First-principles data

Hg4SeS3 (space group P-43m) by revPBE (remark: doubtful: it includes the strain energy of another functional's geometry) -> energy of mixing from HgSe and HgS in the F-43m structure 4.309 meV/atom